Calculations on the reaction cyclo[C(CH2CH3)(O)CCCHCH]* + O* → cyclo[C(CH2CH3)(O)CCCCH]* + OH* on Ru(10-15) with rev-vdW-DF2 (remark: not checked against measurements) yield a reaction energy with each species adsorbed separately of 0.43 eV. Calculations on the reaction HfCl4 → HfCl3* + Cl* at a full inhibitor layer of acetic acid (bound by AcOH → C2H3O2* + ½ H2; 7.2 per nm²), less one molecule per cell, on Pt(111) (clean surface) (1.67 nm² supercell) with optB88-vdW//r2SCAN+rVV10 (remark: not checked against measurements; includes a rearrangement of the surface; the inhibitors move aside, over an unknown barrier) yield a ΔE, separated reactants → adsorbed products of -1.53 eV. Calculations on the surface reaction CH2CHCHC(ads) → CHCHCHC(ads) + H(ads) on C49-TiSi2(021) with Si termination (lattice parameters a < c < b) with RPBE//rev-vdW-DF2 (remark: not checked against measurements) yield a reaction energy with each species adsorbed separately of 0.24 eV. With rev-vdW-DF2, we obtain for the fragmentation of Ir(111)-bound SiN(C(CH3)(NCH3))(CH3) into adsorbed atomic silicon and adsorbed N,N'-dimethylacetamidinate (Me-amd) (Me-amd: N,N'-dimethylacetamidinate) (remark: not checked against measurements) a reaction energy with each species adsorbed separately of -0.35 eV. With r2SCAN+rVV10, we obtain for the reaction Al(CH3)3(g) → Al(CH3)2* + CH3* (dissociative adsorption; Al(CH3)2 goes to the C atom and CH3 to the Si atom) at an atom of a step's edge and a top atom bonded to it (bare C and bare Si) on stepped (0001) surface of 4H-SiC (bilayer step height), all other surface sites capped by H (2.62 nm² surface cell) (remark: not checked against measurements) a product energy referenced to the separated reactants of -3.49 eV. Calculations on the reaction O-H* + Ru(cymene)(chd) → O-Ru(chd)(cymene·H)* (Ru(cymene)(chd) = (1,3-cyclohexadiene)(p-cymene)ruthenium) at a full inhibitor layer of acetic acid (bound by AcOH + OH* → C2H3O2* + H2O; 3.4 per nm²), less one molecule per cell, on amorphous SiO2 film surface with an areal OH density of 4.1/nm² (1.45 nm² supercell) with HSE06-D3(BJ)//r2SCAN+rVV10 (remark: not checked against measurements; one patch of a glass that a learned potential made; the slab has a lower form) yield a ΔE, separated reactants → adsorbed products of 0.20 eV. With HSE06-D3(BJ)//r2SCAN+rVV10 with a CCSD(T) cluster correction, we obtain for the etch step (*Si)SiF3 + HF(g) → *SiH + SiF4(g) (HF breaking the last Si-Si back bond; once the site has reacted with 2 HF) on Si(110), with one H on each top Si atom (1.25 nm² cell) (remark: not checked against measurements; may include the relief of strain in an etched pit) a reaction energy ΔEr (free reactants → free products) of -2.65 eV, a reaction energy before product desorption (relative to isolated reactants) of -2.89 eV and a desorption energy E_des of the volatile product of 0.24 eV. Calculations on the reaction Rh(CH2CHCHCH2)(Cp)* + O* → Rh(Cp)* + CH2CHCHCH2O* on Rh(111) with optB88-vdW//rev-vdW-DF2 (remark: this method puts whole depositions too far uphill) yield a reaction energy with each species adsorbed separately of 0.00 eV. Calculations on the reaction O-H* + Hf(MeCp)2Me(OMe) → O-Hf(MeCp)2Me* + MeOH (Hf(MeCp)2Me(OMe) = methoxo(methyl)bis(methylcyclopentadienyl)hafnium) at a full inhibitor layer of (dimethylamino)trimethylsilane (bound by SiMe3(NMe2) + H* → SiC3H9* + C2H7N; 2.5 per nm²) on amorphous HfO2 film surface with an areal OH density of 6.7/nm² (1.19 nm² supercell) with HSE06-D3(BJ)//r2SCAN+rVV10 (remark: not checked against measurements; a surface atom is drawn up, over an unknown barrier; one patch of a glass that a learned potential made) yield a ΔE, separated reactants → adsorbed products of 1.28 eV and a net reaction energy with reactants and products at infinite separation of 1.10 eV. Calculations on dissociation of adsorbed SiBr4 into SiBr3* and Br* on Si-terminated TaSi2(10-12) with r2SCAN+rVV10//rev-vdW-DF2 (remark: not checked against measurements) yield a reaction energy with each species adsorbed separately of -1.38 eV. With RPBE//r2SCAN+rVV10, we obtain for the etch step *MoO2F + *F → MoO2F2(g) (the Mo is an adatom, and takes F from the terrace) on Mo(110) with 3.6 F per nm² on its terrace (1.12 nm² cell) (remark: not checked against measurements; the initial surface has a lower form) a reaction energy to the separated products of 2.26 eV, an energy of reaction to the adsorbed products, desorption energy not included of 0.05 eV and an energy of reaction forming the adsorbed product, lowest-energy structure found of -0.21 eV. With optB88-vdW//rev-vdW-DF2, we obtain for the decomposition of chemisorbed or physisorbed CH2CH to surface-bound C2H2 and H on Al/Co-terminated CoAl(110) (remark: not checked against measurements) a reaction energy with each species adsorbed separately of -0.72 eV. Calculations on the reaction PtF6* + SiCl3* → PtF5* + SiCl3F* on Si-terminated PtSi(011) (axes b < a < c) with optB88-vdW//rev-vdW-DF2 (remark: this method puts whole depositions too far uphill) yield a reaction energy with each species adsorbed separately of -1.23 eV. With HSE06-D3(BJ)//r2SCAN+rVV10, we obtain for the reaction [C4H9S]* + Hf(NMe2)4 → NMe2* + [C4H9S]Hf(NMe2)3 (Hf(NMe2)4 = tetrakis(dimethylamido)hafnium) at a full inhibitor layer of butanethiol (bound by BuSH + OH* → C4H9S* + H2O; 2.7 per nm²), less one molecule per cell, on amorphous TiO2 film surface with an areal OH density of 4.1/nm² (1.46 nm² supercell) (remark: not checked against measurements; one patch of a glass that a learned potential made) a net reaction energy with reactants and products at infinite separation of 0.06 eV. Calculations on the reaction [C4H9O3P]H* + MoO2Cl2 → [C4H9O3P]MoOCl2(OH)* at a full inhibitor layer of butylphosphonic acid (bound by BuPO3H2 → PC4H10O3* + ½ H2; 5.6 per nm²) on TiN (100), bare (1.78 nm² supercell) with optB88-vdW//r2SCAN+rVV10 (remark: not checked against measurements) yield a ΔE, separated reactants → adsorbed products of 2.16 eV. With rev-vdW-DF2, we obtain for Al/Ni-terminated NiAl(110): AlH2(N(CH3)2)* -> AlH2* + N(CH3)2* (remark: this method puts whole depositions too far uphill) a reaction energy with each species adsorbed separately of 0.86 eV. Calculations on the reaction Si-CH3 + NH3 → Si-NH2 + CH4 of one molecule with one Si-CH3 bond in organosilicate glass (SiCOH) with two methyl groups to three Si (modelled as Si27C18O45H54) (at one 1.83 Å bond picked for a low product, with the attacked Si bonded to 3 O and 1 C, and the leaving C to 3 H and 1 Si at angles of 110°, 111° and 113° to the bond) with r2SCAN on r2SCAN+rVV10 geometries (remark: the same calculation in r2SCAN+rVV10 missed its lab check on reaction energies; the glass is a bond-switching model) yield a reaction energy ΔE (from the isolated molecule and bare glass, byproduct released as gas, negative if favorable) of -0.85 eV. Calculations on the fragmentation of surface-bound Ru(cyclo[C(CHCH3)CHCHCHCH]) into Ru and cyclo[C(CHCH3)CHCHCHCH] adsorbates on aluminum-terminated RuAl(100) with RPBE//rev-vdW-DF2 (remark: this method puts whole depositions too far uphill) yield a reaction energy with each species adsorbed separately of 0.53 eV. With rev-vdW-DF2//r2SCAN+rVV10, we obtain for the reaction C4H9* + H2 → C4H10 + H* at a full inhibitor layer of butanethiol (bound by BuSH → C4H9* + S* + ½ H2; 2.7 per nm²) on W(110) (clean surface) (1.48 nm² supercell) (remark: r2SCAN+rVV10 missed its lab check on layers' densities and losses) a ΔE, separated reactants → adsorbed products of -0.83 eV, a net reaction energy with reactants and products at infinite separation of -0.35 eV and a desorption energy E_des of the gas-phase product of 0.48 eV. With rev-vdW-DF2//r2SCAN+rVV10, we obtain for the reaction Ru(dmbd)(CO)3 → RuC9H10O3(NH2)* (in which the surface's Si-N bond parts, with what it took from the surface in brackets; Ru(dmbd)(CO)3 = tricarbonyl(2,3-dimethylbutadiene)ruthenium) on amorphous Si3N4 with 4.3×10¹⁴ cm⁻² NH2 and 4.3×10¹⁴ cm⁻² NH (1.16 nm² supercell) (remark: not checked against measurements; its edge-sharing tetrahedra may be unusually reactive; one patch of a glass that a learned potential made; the slab has a lower form) a ΔE, separated reactants → adsorbed products of -0.46 eV. Calculations on the reaction B-C + NH3 → B-NH2 + H-C of one molecule with one B-C bond in a-SiBCN (8 at.% H, Si28B24N54C8H10 supercell) (at one 1.72 Å B–C bond selected for a low transition-state energy, attacked B coordinated by 1 N and 2 C, leaving C by 4 B at 87°, 109° and 119° to that bond) with rev-vdW-DF2 on r2SCAN+rVV10 geometries (remark: the same calculation in r2SCAN+rVV10 missed its lab check on reaction energies; the glass is a bond-switching model; this glass's gap and easiest reactions may be those of defects) yield a product-state energy with the free molecule plus empty glass as the zero of energy (negative = more stable) of -1.08 eV. With optB88-vdW//rev-vdW-DF2, we obtain for the reaction CH3N(C)CH2* → CH3NC* + CH2* on Cu(111) (remark: not checked against measurements) a reaction energy with each species adsorbed separately of 0.05 eV. Calculations on the splitting of SiF2N(CH3)2* into N(CH3)2* and SiF2* on the Mo3Si(110) surface with silicon as the outermost layer with r2SCAN+rVV10//rev-vdW-DF2 (remark: not checked against measurements) yield a reaction energy with each species adsorbed separately of 0.74 eV. Calculations on the reaction SiH2Cl2* → SiHCl2* + H* on Si-terminated CoSi2(111) precovered with 6.3 CH2CHCH2 per nm² (1.12 nm² cell) with optB88-vdW//rev-vdW-DF2 (remark: not checked against measurements; the surface itself rearranges; an adsorbed state may be short-lived; the search may have missed a lower arrangement of the layer) yield a reaction energy with each species adsorbed separately of 1.44 eV.